DFT results

Task: estimate the r2SCAN result for an O vacancy near the interface of HfO2/SiO2 on Si0.5Ge0.5(001) strained to Si (0.3 Å into the Si0.5Ge0.5 from interface 1, the upper (001) face of Si0.5Ge0.5 against SiO2, total charge 0, reaction: Si-Si + HF → Si-F + H-Si) (remark: one path at one site in one model; an end point may not be fully relaxed; more than one step, with one saddle converged; the path dips below its start; only H's modes are counted; not checked against measurements).
Answer: ZPE correction to the forward barrier (H) -0.161 eV, zero-point energy correction to the forward activation energy, with deuterium -0.114 eV, ZPE correction to the reverse activation energy (H) -0.071 eV, ΔE_ZPE,rev (D) -0.051 eV, ΔE_ZPE (reaction, H) -0.090 eV and zero-point energy contribution to ΔE of reaction, with deuterium -0.064 eV

Q: What does rev-vdW-DF2 give for the reaction Ru(Me-amd)2(CO)2* → Ru(CH3NC(CH3)NCH2)(Me-amd)(CO)2* + H* on Ru(0001) precovered with 5.0 O per nm² (1.59 nm² cell, Me-amd: N,N'-dimethylacetamidinate)?
A: The change in forward activation energy on including zero-point energy is -0.12 eV.